We ran TASK on a regular N atom (as a self-trapping site) near the interface of SiO2 on Si3N4 (d = 3.1 Å from interface 1 into a-Si$_3$N$_4$, local coordination 3 × Si) (remark: one site in one model; the same calculation in HSE06 missed its lab check) and found that its 0/-1 trap level above the valence band edge of amorphous Si$_3$N$_4$ is 2.92 eV.